First-principles data

DFT-PBEsol predicts that the band of the Si-O stretch of OH bonded to Hf and Si (one mode per cell) at the reacting site before the step O-HfCl3* + HCOOH → O-HfCl2(O2CH)* + HCl (earlier: HfCl4 binds at O-H and loses Cl as HCl) on (101) surface of α-cristobalite SiO₂ with 4.9 Q³ silanols/nm² (cell area 1.6 nm²) (remark: not checked against measurements; less sure, as it couples to atoms that were held; rough, from few k-points) has an IR band intensity per simulation cell (sum over both field directions parallel to the surface) of 440 km/mol.
ωB97M-V//ωB97X-D3(BJ) gives the gas-phase dissociation Zr(OMe)4(PH3)⁻ → Zr(OMe)3(PH3)⁻ (as loosely held pieces) + OCH3 (remark: not checked against measurements; the ion is at best metastable) an energy of dissociation at 0 K of 4.03 eV.